Calculated properties

formula  symmetry  case  theory  volume [Å³ per atom]
Sr2Li2CoO2S2  I4/mmm  -0.75% uniaxial strain along [001]  GGA-PBEsol  15.3
TaNi$_{6}$Cu  P-6m2, hexagonal  -  PET-OMat-S (machine-learned potential)  11.7